Compound & Space group & Functional & Volume [Å³/atom] \\
\hline
Ni$_{9}$Zn$_{2}$Al$_{7}$ & P$\bar{3}$1m & r²SCAN & 11.7 \\